| crystal | space group | case | theory | remark | result |
|---|---|---|---|---|---|
| monoclinic Ga4LuY3 | Cm | - | DFT-PBEsol | - | density of states N(E) averaged over approximately E_F ± 0.4 eV 0.790 states/eV per atom; Hill shear modulus 46.31 GPa; Young's modulus (Voigt–Reuss–Hill average) 115.1 GPa; frequency of the highest optical mode at Γ in the computed cell 208.0 1/cm; Poisson's ratio (Hill) 0.243; polycrystalline longitudinal sound velocity 4.552 km/s |
| orthorhombic MoSi8TaW2 | Cmmm | - | HISS | - | density of states N(E) averaged over approximately E_F ± 0.4 eV 0.154 states/eV per atom |
| orthorhombic FeMnPt4Ti2 | Cmmm | - | DFT-HSE06 | - | density of states N(E) averaged over approximately E_F ± 0.4 eV 0.336 states/eV per atom; spin polarization ratio near the Fermi energy -14.34 %; frequency of the highest optical mode at Γ in the computed cell 305.0 1/cm; maximum site-projected spin moment 4.317 μ_B; enthalpy of mixing ΔH_mix from the I4/mmm end members TiFePt2 and TiMnPt2 3.451 meV per atom |
| trigonal Hg3Mn5S8 | P3m1 | - | AM05 | not the ground state | density of states N(E) averaged over approximately E_F ± 0.4 eV 0.159 states/eV per atom; spin polarization ratio near the Fermi energy -43.86 %; maximum site-projected spin moment 4.363 μ_B |
| orthorhombic Au3BiSbSn | Cmcm | - | DFT (LDA) | - | density of states N(E) averaged over approximately E_F ± 0.4 eV 0.448 states/eV per atom |
| monoclinic As2PSc6Se3 | C2/m | - | WC | - | density of states N(E) averaged over approximately E_F ± 0.4 eV 0.419 states/eV per atom |
| tetragonal COZr2 | P4/mmm | - | DFT (LDA) | - | density of states N(E) averaged over approximately E_F ± 0.4 eV 0.361 states/eV per atom; frequency of the highest optical mode at Γ in the computed cell 566.8 1/cm |
| hexagonal AlB8TaTi2 | P6/mmm | - | DFT-HSE06 | - | density of states N(E) averaged over approximately E_F ± 0.4 eV 0.166 states/eV per atom |
| cubic Co4FeMn3 | Im-3m | - | DFT (LDA) | - | density of states N(E) averaged over approximately E_F ± 0.4 eV 0.909 states/eV per atom; spin polarization ratio near the Fermi energy 47.55 %; maximum site-projected spin moment 2.771 μ_B |
| monoclinic AlGaLa6Tl4 | C2/m | - | r²SCAN+SOC | - | density of states N(E) averaged over approximately E_F ± 0.4 eV 0.717 states/eV per atom |
| orthorhombic GaY | Cmcm | - | DFT-r2SCAN | - | density of states N(E) averaged over approximately E_F ± 0.4 eV 0.668 states/eV per atom |
| monoclinic Pd2Ta | C2/m | - | DFT-HSE06 | - | density of states N(E) averaged over approximately E_F ± 0.4 eV 0.455 states/eV per atom |
| orthorhombic Ba3Mg4O7 | Immm | - | optB88-vdW | - | density of states N(E) averaged over approximately E_F ± 0.4 eV 0.090 states/eV per atom |
| trigonal Mo2Se5Te3Ti2 | P3m1 | +2% (0001) biaxial strain | SCAN | - | density of states N(E) averaged over approximately E_F ± 0.4 eV 0.306 states/eV per atom |
| orthorhombic CoFeGe4 | Cmmm | - | DFT-PBEsol | - | density of states N(E) averaged over approximately E_F ± 0.4 eV 0.498 states/eV per atom; spin polarization ratio near the Fermi energy 9.15 %; maximum site-projected spin moment 0.258 μ_B |
| monoclinic CaLa2Ni2 | P2/m | - | DFT-r2SCAN | - | density of states N(E) averaged over approximately E_F ± 0.4 eV 0.832 states/eV per atom |
| BaCu3O4 | Cmmm | - | PBEsol+SOC | - | density of states N(E) averaged over approximately E_F ± 0.4 eV 0.335 states/eV per atom; maximum site-projected spin moment 0.208 μ_B; maximum absolute local orbital moment 0.011 μ_B |
| orthorhombic Fe2PbRh4Sn | Cmmm | - | GAM | - | density of states N(E) averaged over approximately E_F ± 0.4 eV 0.822 states/eV per atom; spin polarization ratio near the Fermi energy -63.72 %; maximum site-projected spin moment 3.278 μ_B |
| monoclinic FeNi10Pt | C2/m | -0.8% [010] uniaxial strain | MGGAC | - | density of states N(E) averaged over approximately E_F ± 0.4 eV 0.711 states/eV per atom; spin polarization ratio near the Fermi energy -61.23 %; maximum site-projected spin moment 3.264 μ_B |
| Eu3Mg2Cu2P4 | P-3m1 | - | DFT-PBEsol | - | density of states N(E) averaged over approximately E_F ± 0.4 eV 1.867 states/eV per atom; spin polarization ratio near the Fermi energy 96.05 %; Hill shear modulus 51.47 GPa; Young's modulus (Voigt–Reuss–Hill average) 125.1 GPa; stiffness matrix element C11 153.0 GPa; stiffness matrix element C12 44.17 GPa |
| Fe2Sb2O7 | C2/m | - | mTASK | not the ground state | density of states N(E) averaged over approximately E_F ± 0.4 eV 0.244 states/eV per atom; spin polarization ratio near the Fermi energy -77.63 %; maximum site-projected spin moment 3.968 μ_B |
| monoclinic Ir3NiRu2Sc6 | C2/m | +3% [010] uniaxial strain | DFT-PBEsol | - | density of states N(E) averaged over approximately E_F ± 0.4 eV 0.360 states/eV per atom; total energy per atom referenced to zero strain 9.115 meV per atom; uniaxial tensile stress (negative in compression) 5.868 GPa |
| Ba6Na2CdIn3 | Immm | - | DFT-r2SCAN | - | density of states N(E) averaged over approximately E_F ± 0.4 eV 0.846 states/eV per atom |
| monoclinic GeTi | P2_1/m | - | MS-PBEl | - | density of states N(E) averaged over approximately E_F ± 0.4 eV 0.517 states/eV per atom |